Simulation summary

Within r2SCAN meta-GGA, ScB2C2 [Pbam] is found to have a mean Bader atomic volume of scandium of 9.5 Å3, a mean Bader atomic volume of boron of 4.9 Å3 and a mean Bader atomic volume of carbon of 13.4 Å3. Within r2SCAN+rVV10, monoclinic Rb2Sr2US6 [C2/m] is found to have a mean Bader atomic volume of rubidium of 29.1 Å3, a mean Bader atomic volume of strontium of 19.1 Å3, a mean Bader atomic volume of uranium of 17.4 Å3 and a mean Bader atomic volume of sulfur of 35.6 Å3. C6H5Cl2N [P21/c] was studied in r2SCAN+rVV10, where its mean Bader atomic volume of carbon equals 9.8 Å3, its mean Bader atomic volume of hydrogen equals 5.1 Å3, its mean Bader atomic volume of nitrogen equals 15.4 Å3 and its mean Bader atomic volume of chlorine equals 28.9 Å3. Within r2SCAN meta-GGA, monoclinic Ca8MgPd2 [C2/m] is found to have a mean Bader atomic volume of calcium of 21.0 Å3, a mean Bader atomic volume of magnesium of 72.1 Å3 and a mean Bader atomic volume of palladium of 60.5 Å3. Within r2SCAN meta-GGA, Ca2PtAg [Fm-3m] is found to have a mean Bader atomic volume of calcium of 13.6 Å3, a mean Bader atomic volume of platinum of 34.8 Å3 and a mean Bader atomic volume of silver of 28.1 Å3. Within r2SCAN meta-GGA, SrPdZnGa [R3m] is found to have a mean Bader atomic volume of strontium of 21.5 Å3, a mean Bader atomic volume of palladium of 26.0 Å3, a mean Bader atomic volume of zinc of 18.3 Å3 and a mean Bader atomic volume of gallium of 25.3 Å3. orthorhombic AgInSbSe4 [Imma] was studied in r2SCAN+rVV10, where its mean Bader atomic volume of silver equals 23.7 Å3, its mean Bader atomic volume of indium equals 16.8 Å3, its mean Bader atomic volume of antimony equals 20.6 Å3 and its mean Bader atomic volume of selenium equals 30.6 Å3. Within r2SCAN+rVV10, orthorhombic K2CuSnCl5 [Cmc21] is found to have a mean Bader atomic volume of potassium of 20.2 Å3, a mean Bader atomic volume of copper of 15.9 Å3, a mean Bader atomic volume of tin of 22.5 Å3 and a mean Bader atomic volume of chlorine of 30.1 Å3.